With B3LYP-D4/C-PCM, we obtain for TS2 (aqueous Si–O cleavage by HF2⁻, SiF3-OSi(OH)3 cluster model of SiO2) (3 further explicit waters, etchant at 1 mol/L, associative path; at this point: Si-F forms and H transfer) a silicon–oxygen separation along the bond to the leaving group of 1.684 angstrom, a magnitude of the imaginary wavenumber of 40 cm-1, a forming Si–F bond distance of 2.598 angstrom and an entering group–reaction centre–leaving group angle of 81 deg. With r2SCAN-D4//ωB97X-D3(BJ), we obtain for the gas-phase ion-pair formation e⁻ + Al(CF3) → Al⁺ + CF3⁻ + e⁻ (remark: not checked against measurements) a thermodynamic threshold energy at 0 K of 7.43 eV. With r2SCAN+rVV10, we obtain for one Zr atom on free-standing monolayer 1T-SnS2 with one S vacancy in the upper face (where it lands from above) a Hirshfeld spin population of Zr, N↑ − N↓ of 0.00 μ_B and a total spin magnetic moment of 0 μ_B. Calculations on the gas-phase dissociative electron attachment e⁻ + AlHFCl → AlHCl + F⁻ with r2SCAN-D4//ωB97X-D3(BJ) (remark: not checked against measurements) yield a thermodynamic threshold energy at 0 K of 3.29 eV. Calculations on Cl on C's site next to interstitial H in 4H-SiC [P63mc] (4H polytype, charge 0, on the C site with 4 Si at 1.88 to 1.90 Å, atom: Cl with 4 Si at 2.21 to 2.61 Å, part of the defect) with DFT (r2SCAN) yield a ground-state q_Bader(Cl) of -0.89 e. With hybrid DFT (HSE06), we obtain for a Pt-for-Zn substitution (PtZn) in zinc monoxide (charge +1, spin 1/2, about Cs symmetry, nucleus: Zn with 4 O at 1.96 to 2.01 Å, 3.05 Å from the atom with the most spin, mean of 2 alike) a zinc-67 nuclear quadrupole coupling constant (NQCC) of 7.78 MHz, a η_EFG of 0.53, a N↑ − N↓ in the atom's Voronoi cell of 0.010 electrons, a s-orbital spin population in the atom's PAW sphere of -0.002 electrons, a p contribution to the site's PAW-sphere spin magnetisation of -0.001 electrons and a N_d↑ − N_d↓ in the atom's PAW sphere of 0.006 electrons. With ωB97M-V/SMD//B3LYP-D4 with no outer waters, we obtain for the aqueous conversion of [La(OH)4(H2O)]⁻ (distorted trigonal bipyramidal, singlet) to [La(OH)4]⁻ (tetrahedral, singlet) (balanced by liquid water) (remark: not checked against measurements) a standard Gibbs free energy change at 25 °C of 1.1 kJ/mol. Calculations on a Cu-for-Hf substitution (CuHf) in hafnium(IV) carbide [Fm-3m] (element-rich limits at μ_i = μ_i(pure element) or where a vacancy formation energy reaches zero, other compounds neglected) with DFT (r2SCAN) (remark: not checked against measurements) yield a solution energy of Cu under Hf-rich conditions, relative to bulk Cu of 6.45 eV and a solution energy of Cu under C-rich conditions, relative to bulk Cu of 5.00 eV.